Crystal  Symmetry  Case  Theory  Electronic density of states near the Fermi level (within about 0.2 eV) [states/eV per atom]
Ta₂InSe₂S₂  Imm2  -  r²SCAN  0.356
Ti₃Pd₇(100) surface  C2/m  6.9 Å thick film  PBEsol  0.902
Ag9Cu  C2/m  -  r²SCAN  0.262
Sc3PTe  P21/m  (010) surface, 5.8 Å film  HISS+SOC  0.564
Sr2CuGa  R3m  (11-20) surface, 4.3 Å film  HISS  0.839
TaMo₂C  -  (112̄0)-oriented film, ~8 Å thick, indexed on the ordered crystal's axes  HSE06  0.564
Hf₂Ni₄ZnIn  P3̄m1  -  r²SCAN  0.655
HfNiP  P63/mmc  (11-20) surface, 3.7 Å film  LDA  0.838